Q: What does r2SCAN give for BaPtO₃ in C2/m?
A: The effective mass of electrons is 1.08 m_0.

Q: What does r²SCAN+D3(BJ) give for Te4Bi3AsCl4 in Cm?
A: The effective mass of electrons is 0.31 m_0.

Task: estimate the r2SCAN result for Ag4In4Te7Se in P1 (remark: doubtful: the gap is so narrow that the bands may be inverted).
Answer: effective mass of electrons 0.05 m_0

Q: What does r2SCAN give for ordered AgCNTe₀.₂₅S₀.₇₅ in Pm?
A: The effective mass of electrons is 0.84 m_0.

Q: What does r2SCAN give for LiNbRhIn in F4̄3m (remark: doubtful)?
A: The effective mass of electrons is 0.32 m_0.

Task: estimate the mBJ result for CaZrNbVO₈ in I4̄m2.
Answer: effective mass of electrons 1.07 m_0

Task: estimate the revTPSS result for ordered WSe₀.₅Te₁.₅ in P2₁/m (remark: doubtful).
Answer: effective mass of electrons 0.52 m_0

Q: What does r²SCAN+D3(BJ) give for ordered In₀.₅Ga₀.₅Se in Imm2?
A: The effective mass of electrons is 0.13 m_0.

Task: estimate the rVV10 result for a sheet of In2SeS in P63mc (1 layer).
Answer: effective mass of electrons 0.20 m_0

Task: estimate the r2SCAN result for Hf₂ZrNiPd₃As₄ in Cm.
Answer: effective mass of electrons 0.51 m_0

Q: What does HSEsol give for ordered CoPTe₀.₆₂₅Se₀.₃₇₅ in P1?
A: The effective mass of electrons is 1.07 m_0.

Task: estimate the r2SCAN result for Ba₃Mg₅ZnSb₆ in P31m.
Answer: effective mass of electrons 0.33 m_0

Task: estimate the r2SCAN result for BaSrInGaO5 in Cm.
Answer: effective mass of electrons 0.30 m_0

Task: estimate the r2SCAN result for ordered Mg₀.₂₅Cd₀.₇₅Se₀.₂₅S₀.₂₅Te₀.₅ in Cm.
Answer: effective mass of electrons 0.13 m_0

Q: What does HISS give for Al2PAs in I-42d (remark: doubtful)?
A: The effective mass of electrons is 0.31 m_0.

Q: What does HSE06+D3 give for a free-standing 2D crystal of AgBSe₂ in P1̄ (2L)?
A: The effective mass of electrons is 0.46 m_0.

Q: What does HSE06 give for Zn₂HfGeO₆ in R3?
A: The effective mass of electrons is 0.34 m_0.

Task: estimate the PBEsol result for NaMg₂AlS₄ in I4̄2m.
Answer: effective mass of electrons 0.27 m_0

Q: What does EV93 give for Mg2Zn3Se2Te3 in R3m?
A: The effective mass of electrons is 0.18 m_0.

Task: estimate the r2SCAN result for ordered Sr₀.₅Ca₀.₅Te₂ in P4/nbm.
Answer: effective mass of electrons 0.41 m_0

Q: What does r2SCAN give for PbF₃ in I4/mmm?
A: The effective mass of electrons is 0.47 m_0.

Task: estimate the r²SCAN+D3(BJ) result for GaSF in P3m1.
Answer: effective mass of electrons 0.28 m_0

Q: What does r²SCAN+D3(BJ)-ATM give for ZrSHBr in R3m?
A: The effective mass of electrons is 0.95 m_0.

Task: estimate the r2SCAN result for ordered CdSe₀.₆Te₀.₄ in Imm2.
Answer: effective mass of electrons 0.09 m_0